Calculated properties

| formula | symmetry | case | theory | remark | result |
|---|---|---|---|---|---|
| HfTaAlC | P-3m1, trigonal | - | r²SCAN | - | mean density of states in a window of roughly ±0.4 eV centred on EF 0.303 states/eV per atom |
| FeSiAs | F-43m, cubic | neutral point defect Vac_Si, 24-atom cell | GGA-PBEsol | - | mean density of states in a window of roughly ±0.4 eV centred on EF 0.807 states/eV per atom |
| WMo3C4 | Pmm2, orthorhombic | neutral point defect Vac_Mo (site 2 of 2), 32-atom cell | LAK | - | mean density of states in a window of roughly ±0.4 eV centred on EF 0.277 states/eV per atom |
| rock-salt SnAs | Fm-3m, cubic | point defect Sb_As, 3.7% Sb | GGA-PBEsol | doubtful | mean density of states in a window of roughly ±0.4 eV centred on EF 0.436 states/eV per atom |
| AgO | P4_2/mmc, tetragonal | neutral point defect H_i, 32-atom cell | PBE+D4 | - | mean density of states in a window of roughly ±0.4 eV centred on EF 0.482 states/eV per atom |
| BaO10 | P4/mcc, tetragonal | - | PBE+D3(BJ) | - | mean density of states in a window of roughly ±0.4 eV centred on EF 0.607 states/eV per atom |
| ZrTi3Si4 | Cmc2_1, orthorhombic | point defect As_Si (site 3 of 3), 1 in 16 | AM05 | - | mean density of states in a window of roughly ±0.4 eV centred on EF 0.418 states/eV per atom |
| NbVN2 | Pmma, orthorhombic | - | GGA-PBE | - | mean density of states in a window of roughly ±0.4 eV centred on EF 0.360 states/eV per atom |
| Cu2HfP2 | P-3m1, trigonal | - | GGA-PBEsol | - | mean density of states in a window of roughly ±0.4 eV centred on EF 0.150 states/eV per atom |
| NbMoN2 | P-6m2, hexagonal | - | GGA-PBE | - | mean density of states in a window of roughly ±0.4 eV centred on EF 0.453 states/eV per atom |
| Ga5N2Sb2As | C2 | - | PBEsol+D3(BJ) | doubtful | mean density of states in a window of roughly ±0.4 eV centred on EF 0.022 states/eV per atom |
| YB2C2 | C2/m, monoclinic | point defect N_B, 1 in 12 | GGA-PBE | - | mean density of states in a window of roughly ±0.4 eV centred on EF 0.176 states/eV per atom |
| VFe2Sn | Fm-3m | neutral Sn-on-Fe antisite, 32-atom cell | GGA-PBEsol | not the ground state | mean density of states in a window of roughly ±0.4 eV centred on EF 0.976 states/eV per atom; spin polarisation near the Fermi level 36.22 %; total spin moment ms of the cell 9.367 μ_B; largest on-site spin moment 1.222 μ_B |
| bcc Rb | - | point defect Cs_Rb, 1 in 32 | GGA-PBE | - | mean density of states in a window of roughly ±0.4 eV centred on EF 0.900 states/eV per atom |
| SnSiGe2 | P3m1, trigonal | point defect As_Ge (next to 1 Ge and 3 Sn), 1 in 18 | GGA-PBEsol | - | mean density of states in a window of roughly ±0.4 eV centred on EF 0.161 states/eV per atom |
| ZrCl3 | P63/mcm | Hf substituting for Zr, 25% Hf | revPBE | - | mean density of states in a window of roughly ±0.4 eV centred on EF 0.298 states/eV per atom |
| CoCdSb2S2 | Pm | Se substituting for S (next to 2 Cd, 1 Co and 1 Sb), 1 in 8 | rev-vdW-DF2 | - | mean density of states in a window of roughly ±0.4 eV centred on EF 0.337 states/eV per atom |
| NbWMo2S8 | Pmm2, orthorhombic | neutral point defect Vac_S (next to 2 Mo and 1 Nb), 24-atom cell | PBE+D3(BJ) | - | mean density of states in a window of roughly ±0.4 eV centred on EF 0.243 states/eV per atom |
| Nb3AlC2 | P6_3/mmc, hexagonal | - | LAK | - | mean density of states in a window of roughly ±0.4 eV centred on EF 0.272 states/eV per atom |
| Ca6Cu3Al20Sn | Cmm2 | - | GGA-PBEsol | - | mean density of states in a window of roughly ±0.4 eV centred on EF 0.281 states/eV per atom |
| TiMoN2 | P-6 | Nb substituting for Mo (site 1 of 3), 16.7% Nb | SCAN | - | mean density of states in a window of roughly ±0.4 eV centred on EF 0.161 states/eV per atom |
| GeSb2Te4 | R-3m | Cd substituting for Sb, 1 in 8 | LDA | - | mean density of states in a window of roughly ±0.4 eV centred on EF 0.421 states/eV per atom |
| CaNi2As2 | I4/mmm | - | GGA-PBE | - | mean density of states in a window of roughly ±0.4 eV centred on EF 0.550 states/eV per atom |
| TiNbCo4 | F-43m, cubic | neutral point defect Ti_Nb, 24-atom cell | rev-vdW-DF2 | - | mean density of states in a window of roughly ±0.4 eV centred on EF 1.450 states/eV per atom; spin polarisation near the Fermi level -1.08 %; total spin moment ms of the cell 0.669 μ_B; largest on-site spin moment 0.046 μ_B |